Simulation summary

| Crystal | Symmetry | System | Functional | E_f [eV/atom] | observed |
|---|---|---|---|---|---|
| Pd4Ag2Hg4Cd3S4 | P-4m2 | - | r²SCAN+rVV10 | -0.28 | - |
| monoclinic WO2 | - | - | DFT-r2SCAN | -2.10 | formation enthalpy = -563 kJ/mol (298 K) |
| monoclinic InGeF7 | P2_1, no. 4 | ISPIN = 1 | r²SCAN+U+rVV10 | -2.71 | - |
| orthorhombic MnAs2 | Pnnm, no. 58 | - | DFT-PBEsol | -0.24 | - |
| Mg2NiP2 | C2/m | - | r²SCAN+rVV10 | -0.65 | - |
| Cu2PSe4F | C2 | - | r²SCAN+rVV10 | -0.41 | - |
| Mn3IrB | Pm-3m | - | DFT-r2SCAN | -0.02 | - |
| monoclinic MgTa2N4 | P2/c, no. 13 | - | DFT-r2SCAN | -1.17 | - |
| Nb2Te5 | Cmcm | - | r²SCAN+rVV10 | -0.32 | - |
| orthorhombic Sr3WTe5 | Pmmm, no. 47 | - | DFT-r2SCAN | -1.09 | - |
| monoclinic Ag3RuS8 | P2/m, no. 10 | - | optB86b-vdW | -0.18 | - |
| tetragonal InMoO3 | P4/nmm, no. 129 | - | DFT-r2SCAN | -1.64 | - |
| ZnInTe | Pmm2 | - | r²SCAN+rVV10 | -0.25 | - |
| cubic Lu3O4 | Fd-3m, no. 227 | - | DFT-r2SCAN | -3.44 | - |
| Co2B6O9F3(NO3) | P3 | - | r²SCAN+U+rVV10 | -2.17 | - |
| BaTi5Al3 | P21/c | - | DFT-r2SCAN | -0.28 | - |
| LaRhO3 | Pnma | - | r²SCAN+rVV10 | -2.45 | - |
| triclinic CuGa2RhS5 | P1, no. 1 | - | r²SCAN+rVV10 | -0.73 | - |
| rhombohedral HfCo3B2 | R-3m, no. 166 | - | DFT-r2SCAN | -0.50 | - |
| orthorhombic CuRuO5 | Cmcm, no. 63 | - | r²SCAN+rVV10 | -0.50 | - |
| triclinic Zn3O2(CO3) | P1, no. 1 | - | r²SCAN+rVV10 | -1.60 | - |
| tetragonal Li12AgTi5Si6O29 | P4mm, no. 99 | - | DFT-r2SCAN | -2.79 | - |
| tetragonal Ca2C | P4_2/mnm, no. 136 | - | r²SCAN+rVV10 | 0.22 | - |
| cubic BP | Pa-3, no. 205 | - | DFT-r2SCAN | -0.11 | BP (cubic, F-43m): formation enthalpy = -115.5 kJ/mol (298 K) |